rev-vdW-DF2 predicts that CH₃I(ads) → CH₃(ads) + I(ads) on the Mo(110) surface has a stretched C-I bond length in the TS geometry (bond breaking) of 2.61 angstrom, an abs(ν_imag) at the TS, rigid slab of 195 cm⁻¹, a q_Bader(ads) at the TS of -0.36 e and a ZPVE correction to the forward barrier height of -0.06 eV.

CCSD(T)//ωB97X-D3(BJ) predicts that the gas-phase dissociative ionization e⁻ + Sc(OMe) → Sc + OCH3⁺ (rearranged) + 2 e⁻ (remark: not checked against measurements; spin-contaminated) has an E_th (thermochemical, 0 K) of 11.90 eV.

r2SCAN predicts that F at the coincidence interface of Ir(111) with Ti(0001) (one solute atom per 1.02 nm², matched at 16:13 surface cells, rotated by 13.9°, Ti strained by 2.7% and 2.7%) (remark: not checked against measurements; an idealized interface, with no sites tried inside the Ti; the interface's composition is only metastable; a lower structure may exist; a lower, rearranged form isn't counted; the conductor would break within itself first) has an E(solute on Ti fracture surface) − E(substitutional solute in bulk Ir) of -7.57 eV.

HSE06-D3(BJ)//r²SCAN+rVV10 gives the etch step (*O)3Si(SH) + HF(g) → (*O)3SiF + H2S(g) (HF replacing SH) on SiO₂(101) surface in the α-cristobalite phase with a silanol number of 4.9 OH/nm² (single silanols) (1.63 nm² surface cell) a vacuum-aligned lowest unoccupied level of the product slab, free of gaseous products of -1.47 eV.